First-principles data

We ran DFT-PBEsol on the band of the antisymmetric C-H stretch of CH3 bonded to Si (4 modes per cell) at the reacting site after the step N-H* + SiMe2(NMe2)2 → N-SiMe2(NMe2)* + HNMe2 on β-Si$_3$N$_4$(0001) (NH$_2$: 6.0 nm⁻², NH: 6.0 nm⁻²) (1.5 nm² cell) (remark: not checked against measurements; the product may have lower forms; rough, from few k-points) and found that its IR intensity per cell summed over both in-plane directions is 27 km/mol.